Simulation summary

Q: What does r2SCAN+rVV10 give for WN (P6₃/mmc)?
A: The mean density of states in a window of roughly ±0.2 eV centred on EF is 0.289 states/eV per atom.

Task: estimate the GGA-PBE result for MgMn₅Ir₂ (Amm2) (remark: doubtful).
Answer: formation energy 0.0 eV atom⁻¹